First-principles data

## tetragonal ordered Cd0.5Zn0.5S in P-4m2, tetragonal
DFT (PBEsol) results
lowest ω_opt(Γ) (< 0 if imaginary): 67.23 cm-1